Simulation summary

- Si at the Σ11 (332)[1-10] symmetric tilt grain boundary in bcc Mo, substituting on the most open Mo site, one solute atom per 0.93 nm²: DFT (r2SCAN) (remark: this method missed its lab check) energy change on moving the solute from a substitutional site in bulk Mo to the segregation site 0.05 eV